Q: What does r2SCAN+rVV10 give for an AlN(0001)A (P6_3mc)/GaN(111)B (F-43m) junction, lattice match 3?
A: The work of separation is 5.96 J m⁻², the d_min (film–substrate) is 1.90 angstrom and the interfacial dipole is 0.217 eV.

Q: What does GGA-PBEsol give for the (100) facet of CoNi [Pmma]?
A: The workfunction is 5.2 eV.